Calculated properties

surface formed by adsorbing HCl on bare rutile TiO2(110) at an areal density of 7.8 nm⁻², removal of one surface atom as TiCl4(g), 1.15 nm² supercell / RPBE//r2SCAN+rVV10 (remark: not checked against measurements; a rebuilt layer, which a real surface needn't reach; an upper bound; sensitive to the slab's thickness) / removal energy (at the easiest site found, with any ligands taken from the surface): -1.68 eV
a-HfO2 with a surface OH coverage of 6.7 per nm², reaction O-H* + HfCl4 → O-HfCl3* + HCl at a full inhibitor layer of butanethiol (bound by BuSH + OH* → C4H9S* + H2O; 3.3 per nm²), surface cell area 1.19 nm² / ωB97M-V//r2SCAN+rVV10 (remark: not checked against measurements; one patch of a glass that a learned potential made) / reaction energy (from the separated reactants to the separated products): -0.85 eV
gas-phase reaction Cr(PF3)3 → Cr(PF3)2 + PF3 / a collision-limit estimate on CCSD(T)//PBE0-D3(BJ) (remark: not checked against measurements; a ground state's spin is unsure; a large T1 diagnostic) / log10 of an upper bound on the high-pressure rate constant in s⁻¹ (200 °C): 6.1 / log10 of an upper bound on the high-pressure rate constant in s⁻¹ (300 °C): 8.2 / log10 of an upper bound on the high-pressure rate constant in s⁻¹ (400 °C): 9.7
the gas-phase reaction CH3CH2OH + cyclo[OSiH2OSiH2OSiH2OSiH2] → CH3CH2OSiH2OSiH2OSiH2OSiH2OH, second reactant: a molecular model of a siloxane ring of four Si; surface modeled: silica / PBE0-D3(BJ)//ωB97X-D3(BJ) (remark: not checked against measurements) / reaction enthalpy at 298 K: -18.8 kJ/mol